formula	space group	functional	formation enthalpy [eV/atom]
Zn2SeTe	P3m1	PET-OMat-S+D3(BJ) (machine-learned potential)	-0.49